| Crystal | Space group | Functional | Mean linear thermal expansion coefficient at 300 K from r2SCAN [10⁻⁶/K] | Mean αL (r²SCAN, 300–1000 K) [10⁻⁶/K] | r2SCAN Grüneisen parameter γ at 300 K | r2SCAN thermal pressure coefficient at 300 K [MPa/K] | measured |
|---|---|---|---|---|---|---|---|
| ScIr(BO3)2 | R-3, No. 148 | r2SCAN, quasi-harmonic to first order | 3.9 | 5.3 | 0.84 | 2.20 | - |
| antiperovskite MgNi3C | - | r2SCAN, quasi-harmonic to first order | 9.0 | 10.2 | 1.50 | 4.94 | - |
| BaCaLa2O2F6 | R3m, No. 160 | r2SCAN, quasi-harmonic to first order | 16.6 | 17.7 | 1.96 | 4.43 | - |
| calcite-type scandium borate | - | r2SCAN, quasi-harmonic to first order | 5.0 | 6.3 | 0.95 | 2.47 | linear thermal expansion coefficient 9.72 10⁻⁶/K (calcite type, along c, 298 K) |
| inverse Heusler Fe2CoGa | - | r2SCAN, quasi-harmonic to first order | 15.6 | 16.6 | 2.33 | 7.70 | - |
| Mg4CdS5 | P3m1, No. 156 | r2SCAN, quasi-harmonic to first order | 5.0 | 6.0 | 0.56 | 0.88 | - |
| V3Cr3C | Fd-3m, No. 227 | r2SCAN, quasi-harmonic to first order | 5.7 | 6.6 | 1.42 | 4.34 | - |
| AlSbO4 | Pbcn | r2SCAN, quasi-harmonic to first order | 4.6 | 6.4 | 1.14 | 3.19 | - |
| LaSbSiO6 | P-31c, No. 163 | r2SCAN, quasi-harmonic to first order | 3.7 | 5.0 | 0.77 | 1.77 | - |
| sillimanite (Al2SiO5) | Pnma | r2SCAN, quasi-harmonic to first order | 3.0 | 4.6 | 0.59 | 1.46 | linear thermal expansion coefficient 6.58 10⁻⁶/K (sillimanite, 293 K), Grüneisen parameter 0.771 (sillimanite, 298 K) |
| YIn2 | I41/amd, No. 141 | r2SCAN, quasi-harmonic to first order | 16.4 | 16.8 | 1.79 | 2.88 | - |
| HfO2 | Pbcn | r2SCAN, quasi-harmonic to first order | 2.5 | 3.6 | 0.55 | 1.43 | HfO2 (phase not stated): linear thermal expansion coefficient 6.5 10⁻⁶/K |
| strontium diazenide | I4/mmm, No. 139 | r2SCAN, quasi-harmonic to first order | 17.9 | 19.0 | 1.71 | 3.69 | - |
| CaIr6Si4 | P-6m2, No. 187 | r2SCAN, quasi-harmonic to first order | 6.9 | 7.5 | 1.98 | 5.05 | - |
| ScHfInN | P-6m2 | r2SCAN, quasi-harmonic to first order | 7.9 | 8.7 | 1.43 | 3.04 | - |
| Cs2HgCdF6 | Fm-3m, No. 225 | r2SCAN, quasi-harmonic to first order | 13.2 | 14.2 | 1.16 | 2.41 | - |